crystal  space group  theory  remark  result
monoclinic Ag5Cr2F12  C2/m  r²SCAN+U  -  bulk modulus K 59 GPa
tetragonal Ag3Mg  I4/mmm  DFT (r2SCAN)  -  Fermi-level DOS projected onto Ag 4d orbitals (per eV per Ag atom) 0.034
hexagonal Al2Ni3Y  P6/mmm  DFT (r2SCAN)  -  Fermi-level DOS projected onto Y 4d orbitals (per eV per Y atom) 0.52; Fermi-level DOS projected onto Ni 3d orbitals (per eV per Ni atom) 0.39; Fermi-level DOS projected onto Al 3p orbitals (per eV per Al atom) 0.33
monoclinic P3Se2TeY6  C2/m  DFT (r2SCAN)  -  N(EF) with SOC 0.35 per eV per atom
tetragonal BCaGa2Ni2  P4/mmm  DFT (r2SCAN)  -  optical reflectivity R at 450 nm 41 %; optical reflectivity R at 550 nm 48 %; optical reflectivity R at 633 nm 45 %; optical reflectivity R at 650 nm 44 %
Cr2AsN  Pmmn  DFT (r2SCAN)  -  G 101 GPa; Young's modulus of elasticity 248 GPa; Poisson's ratio (μ) 0.23; ρ_calc 6.50 g/cm³; inverse volume compressibility 151 GPa; universal elastic anisotropy index 0.19
monoclinic Ni5Pt7  Pm  DFT (r2SCAN)  -  Fermi-level DOS projected onto Ni 3d orbitals (per eV per Ni atom) 0.74; Fermi-level DOS projected onto Pt 5d orbitals (per eV per Pt atom) 0.69
CoRhF6  C2  r²SCAN+U  -  CBM effective mass 3.70 m_e
monoclinic As2BCsRb2  C2/c  r²SCAN+rVV10 shifted to the HSE06 gap  -  computed absorption threshold measured from the band-gap energy 0.44 eV; optical absorption edge at 10 μm⁻¹ (direct transitions only) 2.69 eV; direct contribution to the absorption coefficient at 589 nm 0.00 per μm; ideal solar cell efficiency for a 0.5 μm thick absorber with direct absorption only 8.9 %
LaY3Al8  R3m  DFT (r2SCAN)  -  ε2^inter(0.5 eV) 47; ε2^inter(0.75 eV) 41; ε2^inter(1 eV) 37; ε2^inter(1.25 eV) 33; ε2^inter(1.5 eV) 33; ε2^inter(2 eV) 31
triclinic C20H20MnN6O10  P-1  r²SCAN+rVV10  -  Bader volume averaged over Mn sites 10.1 Å^3; Bader volume averaged over C sites 9.9 Å^3; Bader volume averaged over O sites 16.3 Å^3; Bader volume averaged over N sites 11.9 Å^3; Bader volume averaged over H sites 4.5 Å^3
tetragonal P3SZr2  P4mm  DFT (r2SCAN)  metallic, and in good metals electrons carry most of the heat  B/G 1.76; P-wave velocity VP 6.85 km s⁻¹; transverse speed of sound 3.90 km s⁻¹; mean sound velocity vm 4.33 km s⁻¹; TD 502 K; κL,min 1.2 W m-1 K-1
orthorhombic Au2RhY5  Pbam  DFT (r2SCAN)  -  intraband plasma frequency 2.13 eV; root-mean-square Fermi velocity 2.31 ×10⁵ m/s; resistivity–mean free path product (ρλ) 28.5 ×10⁻¹⁶ Ω m²; minimum plasma frequency 1.62 eV; ωp,max 2.76 eV; best-axis ρλ 21.1 ×10⁻¹⁶ Ω m²
cubic I8Na6Pb  Fm-3m  r²SCAN+rVV10  -  m*_DOS (electrons) 1.4 m_e; effective density of states for electrons at T = 300 K 4.2e+19 cm⁻³; energy difference between the first and second conduction bands 0.56 eV; effective mass of holes 1.8 m_e; valence-band density-of-states effective mass 6.5 m_e; effective density of states in the valence band at 300 K 4.2e+20 cm⁻³
orthorhombic Cu3Ge5La2  Ibam  DFT (r2SCAN)  -  atomic volume 19 Å^3/atom
hexagonal Nb3S4  P63/m  DFT (r2SCAN)  -  average interband contribution to Im(ε) in the 800–2500 nm range 12
triclinic C12H13ClO4  P-1  r²SCAN+rVV10  -  Cl 3p electron count per atom (filled states) 5.1; centroid of the occupied Cl 3p PDOS (E_VBM = 0) -3.24 eV
monoclinic C3HAg2N3O3  C2/c  r²SCAN+rVV10  -  electric field gradient Vzz at H 2.68 ×10²¹ V/m²; H-site field-gradient asymmetry parameter 0.19; H quadrupolar coupling magnitude 0.185 MHz; highest nuclear quadrupole resonance frequency of hydrogen 0.148 MHz
Pb8Fe3F24  P-1  r²SCAN+U  -  elastic modulus c45 -0.8 GPa; elastic modulus c46 -1.4 GPa; elastic modulus c56 1.1 GPa
orthorhombic AsCuO5Zn  Pnnm  DFT (r2SCAN)  -  minimum As–O interatomic distance 1.66 Å; minimum Cu–O interatomic distance 1.81 Å; minimum Zn–O interatomic distance 1.93 Å
Ge4SbTe5  Immm  r²SCAN+rVV10  -  CIELAB lightness 92; a* value 1; CIELAB b* -1; C*ab 2
hexagonal Ni2YbZn3  P6/mmm  DFT (r2SCAN)  -  N(EF) with SOC 1.01 per eV per atom
tetragonal AcO4V  I41/amd  r²SCAN shifted to the HSE06 gap  -  no(589 nm) 1.94; refractive index along the c axis at 589 nm 2.11
tetragonal Ir3PtSb4Sr2  P-4m2  DFT (r2SCAN)  -  ε2^inter(3 eV) 7.0; ε2^inter(5 eV) 8.0
Fe2WO6  Pnnm  r²SCAN+U  -  Fe 3d electron count per atom (filled states) 5.6; centroid of the occupied Fe 3d PDOS (E_VBM = 0) -5.65 eV; W 5d electron count per atom (filled states) 2.9; centroid of the occupied W 5d PDOS (E_VBM = 0) -4.60 eV; O 2p electron count per atom (filled states) 5.0; centroid of the occupied O 2p PDOS (E_VBM = 0) -2.76 eV
trigonal Al2Sn2Sr  P-3m1  DFT (r2SCAN)  -  g(EF) 0.13 per eV per atom
tetragonal Cr2CsF11Ra2  I4/mmm  r²SCAN+U  -  minimum Cr–F interatomic distance 1.91 Å; minimum Ra–F interatomic distance 2.84 Å; minimum Cs–F interatomic distance 3.16 Å
orthorhombic Ag2La2Sn  Immm  DFT (r2SCAN)  -  intraband plasma frequency 3.13 eV; root-mean-square Fermi velocity 3.61 ×10⁵ m/s; resistivity–mean free path product (ρλ) 19.5 ×10⁻¹⁶ Ω m²; minimum plasma frequency 2.70 eV; ωp,max 3.34 eV; best-axis ρλ 16.6 ×10⁻¹⁶ Ω m²
tetragonal GeIr2SiSr  I4mm  DFT (r2SCAN)  -  Fermi-level DOS projected onto Sr 4d orbitals (per eV per Sr atom) 0.20; Fermi-level DOS projected onto Ir 5d orbitals (per eV per Ir atom) 0.21; Fermi-level DOS projected onto Ge 4s orbitals (per eV per Ge atom) 0.027; Fermi-level DOS projected onto Ge 4p orbitals (per eV per Ge atom) 0.19; Fermi-level DOS projected onto Si 3p orbitals (per eV per Si atom) 0.14
CeNiPaS4  P-1  DFT (r2SCAN)  -  size of the spin moment per cerium atom with spin-orbit interaction included 0.92 μ_B; net spin moment with SOC 0.98 μB per formula unit
orthorhombic CaLa5Pt6  Immm  DFT (r2SCAN)  -  volume-specific absorption cross-section σ_abs/V of a small sphere in H₂O (400–700 nm) 16 μm²/μm³; volume-specific absorption cross-section σ_abs/V of a small sphere in H₂O (700–1350 nm) 10 μm²/μm³
cubic As12CaCo4  Im-3  DFT (r2SCAN)  -  intraband plasma frequency 2.03 eV; root-mean-square Fermi velocity 2.90 ×10⁵ m/s; resistivity–mean free path product (ρλ) 38.8 ×10⁻¹⁶ Ω m²; spin polarisation of the current 97 %